formula	symmetry	method	remark	configurational energy relative to the ordered P4mm structure containing 9% unlike pairs [meV per atom]
Co-Pt-Ni-Al compound Co2PtNi2Al5	P4/mmm	mBEEF	doubtful: it includes the strain energy of another functional's geometry	-0.393